| compound | space group | theory | remark | total magnetic moment per atom [μB per atom] |
|---|---|---|---|---|
| Np$_2$Ni$_{13}$Rh$_8$B$_6$ | Fm$\bar{3}$m | DFT (r2SCAN) | the magnetic order is undecided | 0.03 |
| K2Al2Si3O10·2H2O | Fdd2 | r2SCAN+rVV10 | - | 0.00 |
| TlAgCu$_2$S$_2$ | C2/m | r2SCAN+rVV10 | - | 0.00 |
| Y3O4Br | Cmcm | hybrid DFT (HSE06) | - | 0.00 |
| LiRh$_2$Zn | Fm$\bar{3}$m | DFT (r2SCAN) | - | 0.09 |
| beta-quartz BeF$_2$ | - | DFT (r2SCAN) | - | 0.00 |
| CsTcCl$_6$ | R$\bar{3}$ | r2SCAN+rVV10 | - | 0.25 |
| BaMn3S4 | P2 | DFT (r2SCAN) | - | 0.62 |
| CaHo$_2$Te$_4$ | R$\bar{3}$m | DFT-PBE | 4f moments left out | 0.00 |
| BaMg2P2 | Pnma | DFT (r2SCAN) | - | 0.00 |
| YSeBr | Pmmn | r2SCAN+rVV10 | - | 0.00 |
| NbS$_4$ | P$\bar{1}$ | HSEsol | - | 0.00 |
| MgFeVO$_5$ | C2/c | DFT (r2SCAN) | - | 0.00 |
| Zr$_2$SiC | P6$_3$/mmc | DFT (r2SCAN) | - | 0.00 |
| CsOH | Cmc21 | r2SCAN+rVV10 | - | 0.00 |
| B1 YP | - | DFT (r2SCAN) | - | 0.00 |